Simulation summary

| crystal | case | functional | remark | ΔH_298 with respect to the isolated reactants [kJ/mol] |
|---|---|---|---|---|
| product complex of the gas-phase reaction Si(CH3)3(NHSi(CH3)3) + Si(OH)(NH2)3 → Si(CH3)3(OSi(NH2)3) + Si(CH3)3(NH2) | singlet; second reactant: a molecular model of a silanol on nitride; surface modeled: silicon nitride | r2SCAN-D4//ωB97X-D3(BJ) | not checked against measurements | -84.6 |